Computed values

r2SCAN+SOC run on HfTi2AlB (P4/mmm), on the lattice of HfTi2InB finished: density of electronic states g(E) within roughly 0.2 eV on either side of the Fermi level = 0.563 states/eV per atom